Calculated properties

rhombohedral Ti3BC (#166)
functional: r2SCAN meta-GGA
D_calc: 4.47 g/cc
cohesive energy per atom: 6.31 eV per atom
D(EF): 0.68 per eV per atom

AgSnF6 (P-1)
functional: DFT (PBE)
net magnetization: 0.00 μB/atom

CsCl-type CsF
functional: DFT (PBE)
D_calc: 4.97 g/cc
energy above the convex hull of competing phases: 109 meV/atom
cohesive energy per atom: 3.46 eV per atom
experimental value: CsF (Fm-3m): cohesive energy = 688 kJ/mol (atomization energy of the solid, per formula unit); CsF (NaCl structure, Fm-3m): density = 4.627 g/cm³

InSbO4 (Cmmm)
functional: r2SCAN meta-GGA
net magnetization: 0.00 μB/atom

monoclinic KIrBr2F4 (#15)
functional: r2SCAN meta-GGA
net magnetization: 0.00 μB/atom

tetragonal V5IrSi2 (#115)
functional: r2SCAN meta-GGA
D_calc: 8.17 g/cc
energy above the convex hull of competing phases: -21 meV/atom
cohesive energy per atom: 5.63 eV per atom
D(EF): 0.64 per eV per atom

orthorhombic Sb2O3 (#44)
functional: DFT (PBE)
D_calc: 4.00 g/cc
energy above the convex hull of competing phases: 7 meV/atom
cohesive energy per atom: 4.23 eV per atom
experimental value: Sb2O3 (phase not stated): density = 5.67 g/cm³ (powder, white pigment, printed as relative density), cohesive energy = 4.14 eV per atom (heats of formation)

cubic Cs3VSe4 (#217)
functional: DFT (PBE)
D_calc: 3.85 g/cc
energy above the convex hull of competing phases: -90 meV/atom
cohesive energy per atom: 3.32 eV per atom